First-principles data

* CrFeSiGe (space group P2_1), biaxial ε_∥ = -0.5%, (100) plane: MACE-MPA-0 (machine-learned potential) E_strained − E_unstrained 0.516 meV per atom, average in-plane stress (tensile positive) -1.355 GPa
* Pt-Pd-Au compound PtPdAu2 (space group P2/m), uniaxial strain ε = +0.75% along [100]: EAM (force field) E_strained − E_unstrained 0.235 meV per atom, uniaxial stress σ (positive in tension) 0.635 GPa
* platinum palladium selenide PtPdSe4 (space group P2_1/c), biaxial ε_∥ = +2%, (001) plane: rev-vdW-DF2 (remark: doubtful) E_strained − E_unstrained 5.453 meV per atom
* CdHg2Te3 (space group Imm2), -3% biaxial strain in the (010) plane: PBEsol E_strained − E_unstrained 13.19 meV per atom, average in-plane stress (tensile positive) -2.006 GPa
* NaHF2 (space group R-3m), uniaxially strained by -3.6% along [0001], zero transverse strain: MACE-MPA-0 (machine-learned potential) E_strained − E_unstrained 4.840 meV per atom, uniaxial stress σ (positive in tension) -3.338 GPa
* In2Cd3GeO8 (space group Cm), -1.5% (001) biaxial strain, out-of-plane dimension fixed: PBEsol (remark: doubtful) E_strained − E_unstrained 6.373 meV per atom
* Mn-Ga compound Mn3Ga (space group Pm-3n), uniaxial strain ε = +0.5% along [111]: r²SCAN (remark: doubtful) E_strained − E_unstrained 0.134 meV per atom, uniaxial stress σ (positive in tension) 0.691 GPa
* molybdenum nitride MoN (space group P6_3/mmc), biaxial ε_∥ = -1%, (0001) plane: rSCAN (remark: doubtful: it includes the strain energy of another functional's geometry) E_strained − E_unstrained 10.43 meV per atom
* V-Pt-Pd compound V6PtPd (space group P4/mmm), +1% (001) biaxial strain, out-of-plane dimension fixed: MACE-MPA-0 (machine-learned potential) E_strained − E_unstrained 3.488 meV per atom, average in-plane stress (tensile positive) 3.953 GPa
* rutile-type ZrO2 (space group P4_2/mnm), +2.4% (100) biaxial strain, out-of-plane dimension fixed: rigid-ion Morse (force field) E_strained − E_unstrained 25.50 meV per atom, average in-plane stress (tensile positive) 12.57 GPa
* alpha-SnO (space group P4/nmm), +1.2% biaxial strain in the (001) plane: rev-vdW-DF2 E_strained − E_unstrained 2.337 meV per atom, average in-plane stress (tensile positive) 1.893 GPa
* Al2PAs (space group R3m), biaxial ε_∥ = +2.4%, (0001) plane: PBEsol E_strained − E_unstrained 12.70 meV per atom, average in-plane stress (tensile positive) 3.836 GPa